Computed values

Within BSE on r2SCAN, SF7B (space group #198) (element: S) is found to have a BSE core-exciton binding energy of the first S K-edge peak of 8.0 eV and a linear dichroism in S K-edge XAS of 0.00 Mb.